crystal, case, method, remark, ¹⁷O C_Q [MHz]
amorphous InGaZnO4, "O atom (bonded to 2 In and 2 Ga at 1.97 to 2.22 Å), defect-free, quenched sample 8", HSE06 on r2SCAN geometries, such values missed their lab check; a learned potential made the glass, 2.11